Simulation summary

Q: What does HSE06 ΔSCF on r2SCAN+rVV10 geometries give for a surface Si atom (bonded to O and 2 C, and to O of the adsorbate; 1.4 Å below the adsorbate-free surface's top heavy atom) beside reacted SOCl2 (turned into CH3Cl2OS (with CH3 from the slab, on Si)) on α-cristobalite SiO2(101) surface with 2.4 OSi(CH3)3 and 2.4 OH groups per nm² (coverage 0.61 × 10¹⁴ cm⁻²) (remark: its lab check passed, but had no case like this; one of several forms of this termination; other products may be lower)?
A: The binding energy E_b of the silicon 2p3/2 level with respect to the vacuum level of the surface without adsorbates (calibrated to one measured line) is 106.55 eV and the E_B(Si 2p3/2) − E_B(substrate Si 2p3/2) is -1.32 eV.

Q: What does r2SCAN ΔSCF on r2SCAN+rVV10 geometries give for a surface Si atom (bonded to 3 Si, and to Si of the adsorbate; 1.1 Å below the adsorbate-free surface's top heavy atom) beside reacted SiCl4 (split into Cl3Si (on Si) and Cl (on Si)) on clean silicon (111) surface with its 2×2 adatom–rest-atom reconstruction (coverage 0.65 × 10¹⁴ cm⁻²) (remark: its lab check passed, but had no case like this; the real surface's full reconstruction is left out; other products may be lower)?
A: The binding energy E_b of the silicon 2p3/2 level with respect to the vacuum level of the surface without adsorbates (calibrated to one measured line) is 104.28 eV, the E_B(Si 2p3/2) − E_B(substrate Si 2p3/2) is 0.21 eV, the Si 2p3/2 initial-state shift vs. the substrate line is 0.03 eV and the Si 2p3/2 core-level shift from the substrate line (final-state part only) is 0.18 eV.